Computed values

With DFT-PBEsol, we obtain for a SrTiO₃–SrHfO₃ perovskite superlattice with (111) orientation (repeating sequence of 1 then 3 cation planes, unstressed cell) (remark: not checked against measurements) an E_form from 0.25 perovskite-type SrTiO₃ and 0.75 perovskite-type SrHfO₃ of 53.8 meV per formula unit.